the reaction Ru(acac)2(CO)2* → Ru(acac)(CO)2* + acac* on Al-terminated RuAl(100) precovered with 14.9 Al per nm², 1.61 nm² cell, acac: acetylacetonate; rev-vdW-DF2 (remark: the layer is metastable; DFT didn't follow the whole path); breaking Ru-O bond distance at the TS 2.12 Å; magnitude of the TS imaginary frequency with the slab atoms held fixed 67 cm-1; q$_{ads}$(TS), net Bader charge -2.00 e; zero-point energy correction to the forward activation energy -0.01 eV